| Formula | Space group | observed | Theory | Result |
|---|---|---|---|---|
| GeOSe | Cmc21 | - | HSE | calculated smallest direct gap 3.22 eV |
| CdZn(CO3)2 | P-1, #2 | - | r²SCAN | calculated smallest direct gap 4.13 eV |
| Be2AlTe2Cl3 | C2, #5 | - | HSE | calculated smallest direct gap 4.45 eV |
| TlGe3TeI5 | P3m1, #156 | - | HSE | calculated smallest direct gap 0.81 eV |
| Ca2(CN2)F2 | P-1, #2 | - | HSE | calculated smallest direct gap 5.78 eV; ρ 2.77 g/cm³; energy relative to competing phases 60 meV/atom |
| KGeSiH | P63mc, #186 | - | HSE | calculated smallest direct gap 2.33 eV |
| K2Sn2O3 | R-3m | - | r²SCAN | calculated smallest direct gap 2.59 eV |
| KVMo2O9 | Cm, #8 | - | HSE | calculated smallest direct gap 3.40 eV |
| Tl2CdAs2Te5 | R3m, #160 | - | r2SCANh | calculated smallest direct gap 1.03 eV; ρ 6.84 g/cm³ |
| Li2Te | P-43m, #215 | - | r²SCAN | calculated smallest direct gap 2.79 eV |
| TlBaScBr6 | P21, #4 | - | HSE | calculated smallest direct gap 4.27 eV |
| LiNbO3-type MgTiO3 | - | MgTiO3 (geikielite, R-3): band gap = 3.7 eV | HSE | calculated smallest direct gap 5.32 eV |
| Li2CN2 | I4/mmm | density = 1.51 g/cm³ (tetragonal) | HSE06+D3 | calculated smallest direct gap 4.94 eV; ρ 1.59 g/cm³; energy relative to competing phases -270 meV/atom |
| LiGeBO4 | I-4, #82 | - | HSE | calculated smallest direct gap 7.11 eV; ρ 3.66 g/cm³; energy relative to competing phases -26 meV/atom |
| K2ScReO6 | P4mm | - | r²SCAN | calculated smallest direct gap 1.51 eV |
| RbNbO2Cl2 | P21/m, #11 | - | HSE | calculated smallest direct gap 3.75 eV |
| N2S3O | Cc, #9 | - | HSE | calculated smallest direct gap 3.17 eV |
| BaP2TeO8 | C2/m, #12 | - | HSE | calculated smallest direct gap 4.28 eV |
| PbSe2 | I4/mcm, #140 | - | HSE | calculated smallest direct gap 0.73 eV |
| HP-Bi2O3 | P31c, #159 | Bi2O3 (β, tetragonal, P-421c): band gap = 2.58 eV | r²SCAN | calculated smallest direct gap 2.10 eV |
| NaBeAs | P63/mmc | - | HSE | calculated smallest direct gap 2.26 eV |
| BaAg2S2 | P-3m1 | - | r²SCAN | calculated smallest direct gap 1.38 eV |
| TaO2I | Cmcm, #63 | - | r2SCAN+rVV10 | calculated smallest direct gap 1.25 eV |
| SnSe | P21/m, #11 | SnSe (Pnma): smallest direct gap = 1.3 eV (bulk) | HSE | calculated smallest direct gap 0.78 eV |